First-principles data

CuS4O13 (C2/c) / r2SCAN+U+rVV10 / density ρ 2.99 g/cc / energy relative to competing phases 6 meV atom⁻¹
Lu₆Bi₉MgTe₂₄ (R3m, rhombohedral) / r2SCAN+rVV10 / density ρ 7.35 g/cc / energy relative to competing phases 51 meV atom⁻¹ / E_coh 3.54 eV/atom / total DOS at the Fermi energy 0.23 per eV per atom
LaCrN₃ (C2/c, monoclinic) / MS2 / density ρ 4.96 g/cc
AgNbO₃ (silver niobium oxide) (R3c, rhombohedral) / r2SCAN / density ρ 6.73 g/cc / energy relative to competing phases 15 meV atom⁻¹ / E_coh 5.64 eV/atom; vs observed: AgNbO3 (phase not stated): density = 6.8 g/cm³ (theoretical (X-ray) density)